Computed values

When adsorbed CH2OH on Si-terminated Mo5Si3(110) is calculated with rev-vdW-DF2, the net atoms-in-molecules (AIM) charge of the adsorbate is -0.39 e, the work function change upon adsorption at one adsorbate per 1.01 nm² is -0.45 eV and the largest harmonic frequency of the adsorbed species is 3568 cm-1. When Mo(OH) adsorbed on Mo(110) is calculated with rev-vdW-DF2, the net atoms-in-molecules (AIM) charge of the adsorbate is -0.30 e, the work function change upon adsorption at one adsorbate per 1.12 nm² is -0.38 eV and the largest harmonic frequency of the adsorbed species is 3630 cm-1. When 1,2,4-triazole adsorbed on β-Si3N4(0001) with 6.0 F and 6.0 NH per nm² (coverage 0.67 per nm², intact) is calculated with r²SCAN+rVV10, the net QTAIM charge of the adsorbate is 0.03 e and the ΔE_vac on adsorption is -0.02 eV. When the Si-terminated TiSi(210) slab with TiCl adsorbed (bulk axes b < c < a) is calculated with rev-vdW-DF2, the net atoms-in-molecules (AIM) charge of the adsorbate is 0.30 e, the work function change upon adsorption at one adsorbate per 0.97 nm² is -0.24 eV and the largest harmonic frequency of the adsorbed species is 325 cm-1. We ran rev-vdW-DF2 on CHC(O)O on Rh(111) and found that its net atoms-in-molecules (AIM) charge of the adsorbate is -0.69 e, its work function change upon adsorption at one adsorbate per 1.01 nm² is 0.91 eV and its largest harmonic frequency of the adsorbed species is 2851 cm-1. When SiMe3Cl adsorbed on amorphous Si2N2O with 1.7 NH2, 3.4 OH and 3.4 NH per nm² (coverage 0.85 per nm², intact) is calculated with r²SCAN+rVV10 (remark: one small patch, and a learned potential made the glass; the surface is metastable, as it has a lower form), the net QTAIM charge of the adsorbate is 0.02 e and the ΔE_vac on adsorption is -0.29 eV. We ran r²SCAN+rVV10 on C2H5 adsorbed on the α-cristobalite SiO2 (101) surface (4.9 single silanols nm⁻²) (coverage 0.61 per nm², intact) and found that its net QTAIM charge of the adsorbate is 0.04 e, its ΔE_vac on adsorption is -0.17 eV and its adsorbate spin magnetic moment from Hirshfeld partitioning (absolute value) is 0.90 μ_B. When MoO2Cl2 on Si-terminated tetragonal MoSi2(112) with 16.9 preadsorbed Si atoms/nm² (1.24 nm² cell) is calculated with rev-vdW-DF2 (remark: the surface itself rearranges; the layer rearranges into a lower form than its reference; the layer has a lower arrangement that the search missed), the net atoms-in-molecules (AIM) charge of the adsorbate is -1.29 e, the adsorption-induced work function change is 0.77 eV and the largest harmonic frequency of the adsorbed species is 1000 cm-1. We ran r²SCAN+rVV10 on SiH2(NEt2)2 adsorbed on bare anatase TiO2(101) (coverage 0.52 per nm², intact) (remark: partly dissociated, with a bond stretched by over 18%; at best metastable, as a reacted form is lower in r2SCAN+rVV10) and found that its net QTAIM charge of the adsorbate is 0.42 e and its ΔE_vac on adsorption is -0.63 eV. We ran rev-vdW-DF2 on Hf(HBr)(NH)Br on Hf/N-terminated HfN(100) (remark: the program warned about an electronic state) and found that its net atoms-in-molecules (AIM) charge of the adsorbate is -0.56 e, its work function change upon adsorption at one adsorbate per 1.03 nm² is 0.00 eV and its largest harmonic frequency of the adsorbed species is 3432 cm-1. We ran rev-vdW-DF2 on adsorbed AlClI3 on Al-terminated Al3Ti(110) (remark: a bond is so stretched that an adsorbate may be little more than its pieces) and found that its net atoms-in-molecules (AIM) charge of the adsorbate is -1.78 e, its work function change upon adsorption at one adsorbate per 1.4 nm² is 0.76 eV and its largest harmonic frequency of the adsorbed species is 428 cm-1. When B2 on Al/Sc-terminated Al3Sc(111) is calculated with rev-vdW-DF2 (remark: the surface itself rearranges; an adsorbed atom has sunk below the surface), the net atoms-in-molecules (AIM) charge of the adsorbate is -3.89 e, the work function change upon adsorption at one adsorbate per 1.16 nm² is 0.00 eV and the largest harmonic frequency of the adsorbed species is 844 cm-1. When CH4/(2×1)-O/W(110) with half a monolayer of threefold-site O (coverage 0.88 per nm², intact) is calculated with r²SCAN+rVV10, the net QTAIM charge of the adsorbate is -0.01 e and the work function change upon adsorption is -0.11 eV. We ran r²SCAN+rVV10 on AlMe2(OiPr) adsorbed on fluorinated monoclinic ZrO2(-111), with 18.0 F per nm² (coverage 0.75 per nm², intact) (remark: the surface is metastable, as it has a lower form; a bond of the surface opens) and found that its net QTAIM charge of the adsorbate is 0.26 e and its ΔE_vac on adsorption is -0.49 eV. We ran r²SCAN+rVV10 on H on the clean (-111) surface of monoclinic HfO2 (coverage 0.76 per nm²) and found that its net QTAIM charge of the adsorbate is 0.58 e, its ΔE_vac on adsorption is -0.19 eV and its adsorbate spin magnetic moment from Hirshfeld partitioning (absolute value) is 0.00 μ_B. We ran rev-vdW-DF2 on the cyclo[CH2CH2CHCHCH] surface species on ruthenium (0001) and found that its net atoms-in-molecules (AIM) charge of the adsorbate is -0.31 e, its work function change upon adsorption at one adsorbate per 1.02 nm² is -0.88 eV and its largest harmonic frequency of the adsorbed species is 3036 cm-1. When Ta((CH3)3CN)(N(CH3)2) adsorbed on N-terminated ε-TaN(10-11) is calculated with rev-vdW-DF2, the net atoms-in-molecules (AIM) charge of the adsorbate is -0.40 e, the work function change upon adsorption at one adsorbate per 1.12 nm² is -1.01 eV and the largest harmonic frequency of the adsorbed species is 3024 cm-1. We ran r²SCAN+rVV10 on MoO2Cl2 precursor or reactant on an unpassivated β-Ga2O3(010) surface (coverage 0.73 per nm², intact) (remark: the surface is metastable, as it has a lower form; at best metastable, as a reacted form is lower in r2SCAN+rVV10) and found that its net QTAIM charge of the adsorbate is -0.12 e and its ΔE_vac on adsorption is 0.44 eV. We ran rev-vdW-DF2 on adsorbed cyclic C(CH2CH3)(SiCl2)CHCHCHCH on the NiSi(111) surface exposing both Ni and Si and found that its net atoms-in-molecules (AIM) charge of the adsorbate is -1.30 e, its work function change upon adsorption at one adsorbate per 1.54 nm² is -0.39 eV and its largest harmonic frequency of the adsorbed species is 3098 cm-1. When AlMe3 adsorbed on Si(100)-(2×1), with one F on each dimer atom (coverage 0.85 per nm², intact) is calculated with r²SCAN+rVV10 (remark: at best metastable, as a reacted form is lower in r2SCAN+rVV10), the net QTAIM charge of the adsorbate is 0.09 e and the ΔE_vac on adsorption is 0.02 eV. We ran rev-vdW-DF2 on CH adsorbed on Ir(111) precovered with 15.5 Zn per nm² (1.03 nm² cell) and found that its net atoms-in-molecules (AIM) charge of the adsorbate is -0.81 e, its adsorption-induced work function change is 0.03 eV and its largest harmonic frequency of the adsorbed species is 3047 cm-1. We ran rev-vdW-DF2 on SiF2I adsorbed on Ru/Si-terminated CsCl-type RuSi(110) and found that its net atoms-in-molecules (AIM) charge of the adsorbate is 0.00 e, its work function change upon adsorption at one adsorbate per 0.97 nm² is 0.29 eV and its largest harmonic frequency of the adsorbed species is 851 cm-1. We ran r²SCAN+rVV10 on thiophene adsorbed on bare NiAl(110) (coverage 1.08 per nm², intact) and found that its net QTAIM charge of the adsorbate is -1.38 e and its work function change upon adsorption is -0.79 eV. When AlH3F on Al/Rh-terminated RhAl(110) is calculated with rev-vdW-DF2, the net atoms-in-molecules (AIM) charge of the adsorbate is -0.09 e, the work function change upon adsorption at one adsorbate per 1.01 nm² is 0.13 eV and the largest harmonic frequency of the adsorbed species is 1917 cm-1. We ran r²SCAN+rVV10 on atomic Br adsorbed on TiN(111), with a full layer of NH in the places of the next N (coverage 1.08 per nm²) (remark: an idealized termination) and found that its net QTAIM charge of the adsorbate is -0.72 e, its work function change upon adsorption is 2.48 eV and its adsorbate spin magnetic moment from Hirshfeld partitioning (absolute value) is 0.00 μ_B. When the cyclic fragment cyclo[CCCHCHCHCH] adsorbed on Si-terminated WSi2(112) in its tetragonal form is calculated with rev-vdW-DF2, the net atoms-in-molecules (AIM) charge of the adsorbate is -1.30 e, the work function change upon adsorption at one adsorbate per 1.24 nm² is -0.40 eV and the largest harmonic frequency of the adsorbed species is 3093 cm-1. We ran r²SCAN+rVV10 on InCp adsorbed on hydroxylated wurtzite ZnO(0001), with 5.6 bridging OH per nm² (coverage 0.92 per nm², intact) (remark: partly dissociated, with a bond stretched by over 18%; the slab has an unscreened polarization field; a bond of the surface opens) and found that its net QTAIM charge of the adsorbate is 0.44 e and its ΔE_vac on adsorption is 1.36 eV. When HCl adsorption on fluorinated bixbyite Y2O3(111), F coverage 9.3 nm⁻² (coverage 0.52 per nm², intact) is calculated with r²SCAN+rVV10 (remark: one of several forms of this termination; at best metastable, as a reacted form is lower in r2SCAN+rVV10; a bond of the surface opens), the net QTAIM charge of the adsorbate is -0.06 e and the ΔE_vac on adsorption is 0.22 eV. When the Cl adatom on Si-terminated C54-TiSi2(111) with 8.8 preadsorbed Si atoms per nm² (1.36 nm² cell) is calculated with rev-vdW-DF2, the net atoms-in-molecules (AIM) charge of the adsorbate is -0.72 e, the adsorption-induced work function change is 0.08 eV and the largest harmonic frequency of the adsorbed species is 320 cm-1. When SiH2(NEt2)2 adsorbed on hydroxylated rutile SnO2(110), with 4.7 terminal OH and 4.7 bridging OH per nm² (coverage 0.58 per nm², intact) is calculated with r²SCAN+rVV10 (remark: the gap nearly closes, so it's sensitive to the cell and method; at best metastable, as a reacted form is lower in r2SCAN+rVV10), the net QTAIM charge of the adsorbate is 0.07 e and the ΔE_vac on adsorption is -0.12 eV. We ran rev-vdW-DF2 on MoNF5 adsorbed on Mo/N-terminated β-Mo2N(001) and found that its net atoms-in-molecules (AIM) charge of the adsorbate is -2.60 e, its work function change upon adsorption at one adsorbate per 1.08 nm² is 1.28 eV and its largest harmonic frequency of the adsorbed species is 633 cm-1. We ran rev-vdW-DF2 on Hf(cyclo[CCHCHCHCH]) adsorbed on Si-terminated HfSi(210) (axes b < c < a) and found that its net atoms-in-molecules (AIM) charge of the adsorbate is -0.49 e, its work function change upon adsorption at one adsorbate per 1.07 nm² is -0.82 eV and its largest harmonic frequency of the adsorbed species is 3132 cm-1.